Relaxed structures from a DFT study of the aqueous cleavage of the Si-Si bond of SiF3-SiH2BH3⁻ (a cluster model of boron-doped silicon) by HF2⁻; 3 further explicit waters

They can include metastable forms and fragments. Learned potentials proposed many of the starting structures.

The reactants' complex (1 B, 5 F, 12 H, 3 O and 2 Si atoms, charge -2, singlet), relaxed in B3LYP-D4 in a continuum of water:
23
pbc="F F F"
B 1.182 -2.623 0.824
Si -0.552 -2.4 1.818
Si -1.594 -0.371 1.333
F -2.97 -0.032 2.115
F -0.688 0.936 1.618
F -2.023 -0.178 -0.22
F 0.147 3.676 -0.311
F 1.993 2.441 0.221
O -1.637 2.361 -1.791
O 1.897 0.062 -1.013
O 0.055 0.477 -3.049
H 0.939 -2.596 -0.383
H 1.683 -3.7 1.149
H 1.919 -1.69 1.15
H -1.681 -3.345 1.536
H -0.519 -2.312 3.314
H 1.075 3.057 -0.039
H -2.053 1.711 -1.205
H -0.999 2.849 -1.215
H 1.744 -0.66 -0.374
H 1.936 0.894 -0.487
H 0.693 0.29 -2.323
H -0.546 1.153 -2.668

The products' complex (1 B, 5 F, 12 H, 3 O and 2 Si atoms, charge -2, singlet), relaxed in B3LYP-D4 in a continuum of water:
23
pbc="F F F"
B -1.142 1.011 1.135
Si -1.486 2.467 2.481
Si 2.39 -1.441 -0.634
F 2.248 -1.644 -2.303
F 0.995 -2.422 -0.414
F 2.383 -1.092 1.016
F 3.7 -0.398 -0.86
F 3.393 -2.776 -0.454
O -0.624 -0.172 -2.704
O -1.634 -1.724 -0.684
O 1.24 0.056 -0.843
H -1.143 1.499 0.004
H -2.027 0.152 1.237
H -0.044 0.503 1.392
H -0.483 3.588 2.48
H -1.506 2.032 3.921
H -0.717 -2.038 -0.532
H -1.122 0.655 -2.795
H -1.158 -0.728 -2.081
H -1.751 -1.019 -0.015
H -2.798 3.186 2.327
H 0.689 0.289 -0.055
H 0.598 0.013 -1.618
